Computed values

gas-phase conversion of Ta(CH<sub>3</sub>)<sub>3</sub>Cl<sub>2</sub> to Ta(HCOO)(CH<sub>3</sub>)<sub>2</sub>Cl<sub>2</sub> via protonolysis by HCOOH with release of CH<sub>4</sub>; ωB97X-D3(BJ); Ta-C distance (reacting bond in the first reactant): 2.14 Å; Ta-C Mayer bond order (reacting bond in the first reactant): 1.10; Hirshfeld charge on the Ta in the first reactant: 0.68 e; H-O distance (reacting bond in the second reactant): 0.97 Å; H-O Mayer bond order (reacting bond in the second reactant): 0.95